DFT results

Crystal; Space group; Theory; Result
IrSi3P2; P1; r²SCAN; "NLO coefficient d_powder 57.8 pm/V; largest second-harmonic generation d coefficient for all-parallel polarisations 125 pm/V; Miller coefficient 0.020 pm/V"
AuAl₅Te₈; #111; r²SCAN; "NLO coefficient d_powder 34.5 pm/V; largest second-harmonic generation d coefficient for all-parallel polarisations 47.2 pm/V; Miller coefficient 0.099 pm/V"
Sr₂MgSb₂; #36; r²SCAN; "NLO coefficient d_powder 11.9 pm/V; largest second-harmonic generation d coefficient for all-parallel polarisations 19.2 pm/V; Miller coefficient 0.030 pm/V"
Cu₂InBSe₄; #82; r²SCAN; "NLO coefficient d_powder 71.5 pm/V; largest second-harmonic generation d coefficient for all-parallel polarisations 97.7 pm/V; Miller coefficient 0.124 pm/V"
chalcopyrite MgGeAs₂; -; r²SCAN; "NLO coefficient d_powder 107 pm/V; largest second-harmonic generation d coefficient for all-parallel polarisations 147 pm/V; Miller coefficient 0.146 pm/V"
half-Heusler TiNiSn; -; r²SCAN; "NLO coefficient d_powder 19.9 pm/V; largest second-harmonic generation d coefficient for all-parallel polarisations 27.2 pm/V; optical index n 4.631; Miller coefficient 0.002 pm/V"
defect chalcopyrite HgIn₂Te₄; #82; r²SCAN; "NLO coefficient d_powder 123 pm/V; largest second-harmonic generation d coefficient for all-parallel polarisations 168 pm/V; Miller coefficient 0.186 pm/V"
GeNb2O6; Cc; r²SCAN; "NLO coefficient d_powder 6.94 pm/V; largest second-harmonic generation d coefficient for all-parallel polarisations 16.2 pm/V; Miller coefficient 0.061 pm/V"
SiO₂; #122; r²SCAN; "NLO coefficient d_powder 0.35 pm/V; largest second-harmonic generation d coefficient for all-parallel polarisations 0.48 pm/V; Miller coefficient 0.232 pm/V"
Be2Sn2As3P; C2; r²SCAN; "NLO coefficient d_powder 35.2 pm/V; largest second-harmonic generation d coefficient for all-parallel polarisations 53.1 pm/V; Miller coefficient 0.035 pm/V"
Mg2CdZn2Te5; I-4m2; r²SCAN; "NLO coefficient d_powder 26.8 pm/V; largest second-harmonic generation d coefficient for all-parallel polarisations 36.6 pm/V; Miller coefficient 0.164 pm/V"
Na3NpO4(OH)2; Fdd2; r²SCAN; "NLO coefficient d_powder 1.08 pm/V; largest second-harmonic generation d coefficient for all-parallel polarisations 1.63 pm/V; Miller coefficient 0.165 pm/V"
Ag₂MgSnS₄; #111; r²SCAN; "NLO coefficient d_powder 4.14 pm/V; largest second-harmonic generation d coefficient for all-parallel polarisations 5.65 pm/V; Miller coefficient 0.034 pm/V"
Li₃AlSiO₅; #33; r²SCAN; "NLO coefficient d_powder 0.35 pm/V; largest second-harmonic generation d coefficient for all-parallel polarisations 0.84 pm/V; Miller coefficient 0.086 pm/V"
GaSb₃(PO₄)₆; #146; r²SCAN; "NLO coefficient d_powder 0.10 pm/V; largest second-harmonic generation d coefficient for all-parallel polarisations 0.12 pm/V; Miller coefficient 0.017 pm/V"
cervantite (SbO₂); -; r²SCAN; "NLO coefficient d_powder 1.09 pm/V; largest second-harmonic generation d coefficient for all-parallel polarisations 1.94 pm/V; Miller coefficient 0.020 pm/V"